{"formula": "CaLa2Mn3O9", "sg": "P-3c1", "xc": "r²SCAN+U", "theoretical energy band gap [eV]": 0.0}
{"formula": "InGa₂AlSe₆", "sg": "C2/c, #15", "xc": "r²SCAN+rVV10", "valence-band hole effective mass at an angle of 6° to the reciprocal axis a* [m_0]": 0.24, "hole mass along the b-axis [m_0]": 2.6, "hole effective mass at 6° from the c axis [m_0]": 4.7}